DFT results

SevenNet-0 (machine-learned potential) gives a neutral Ga-on-In antisite (site 1 of 3) in In3Ga4As7 (space group P1) (28-atom cell, from the pure elements) a formation enthalpy of -0.2 eV.
DFT (r2SCAN) gives a neutral P$_{\mathrm{i}}$ center in Ga$_6$NP$_3$As$_2$ (space group Pm) (24-atom simulation cell, with respect to the elemental phases) a formation enthalpy of 1.4 eV.
vdW-DF2 gives a neutral H interstitial in SnGe3Si6 (space group I-4m2) (30-atom cell, from the pure elements) (remark: doubtful: it includes the strain energy of another functional's geometry) a formation enthalpy of 1.9 eV.
r2SCAN+D3(BJ) gives a neutral v$_{\mathrm{Mo}}$ center in TiMo$_2$NbS$_8$ (space group Imm2) (24-atom simulation cell, with respect to the elemental phases) (remark: doubtful: the cell, or its vacuum, may be too small for this result) a formation enthalpy of 6.4 eV.
DFT (r2SCAN) gives a neutral Fe$_{\mathrm{Ir}}$ center in Fe$_3$IrSi$_4$ (space group R3) (32-atom simulation cell, with respect to the elemental phases) (remark: doubtful: it includes the strain energy of another functional's geometry) a formation enthalpy of 0.6 eV.
hybrid DFT (HSE06) predicts that a neutral Cd vacancy (site 6 of 6) in Cd6HgS5Se2 (space group R3m) (42-atom cell, from the pure elements) (remark: doubtful: it includes the strain energy of another functional's geometry) has a formation enthalpy of 5.1 eV.
DFT (r2SCAN) predicts that a neutral Co$_{\mathrm{Si}}$ center (site 2 of 3) in Zr$_2$Co$_3$Si$_5$ (space group C2/c) (40-atom simulation cell, with respect to the elemental phases) has a formation enthalpy of 0.9 eV.
DFT-PBEsol predicts that a neutral Cd vacancy (site 1 of 8) in Cd8S3Se5 (space group P3m1) (48-atom cell, from the pure elements) (remark: doubtful) has a formation enthalpy of 3.7 eV.
SCAN predicts that a neutral S$_{\mathrm{Pt}}$ center (6-fold site) in Pt$_2$AgS$_3$ (space group P-3m1) (36-atom simulation cell, with respect to the elemental phases) (remark: doubtful: it includes the strain energy of another functional's geometry) has a formation enthalpy of 2.5 eV.
DFT (LDA) gives a neutral C$_{\mathrm{Ga}}$ center in YFe$_2$Ga$_2$C (space group P4/mmm) (24-atom simulation cell, with respect to the elemental phases) (remark: doubtful: it includes the strain energy of another functional's geometry) a formation enthalpy of 2.8 eV.
DFT-PBEsol gives a neutral In interstitial in InGaAl3P5 (space group Cm) (30-atom cell, from the pure elements) a formation enthalpy of 4.0 eV.
DFT (r2SCAN) gives a neutral As$_{\mathrm{i}}$ center in Ga$_2$PAs (space group P1) (32-atom simulation cell, with respect to the elemental phases) a formation enthalpy of 4.1 eV.